Q: What does DFT (r2SCAN) give for Ge substituting for In in famatinite-type InGa3P4 in I-42m (1 in 4)?
A: The lattice constant a is 5.565 Å, the lattice constant c is 11.02 Å, the mean distance from the doped site to its 4 nearest neighbours is 2.443 Å and the change in volume per atom is -0.806 %.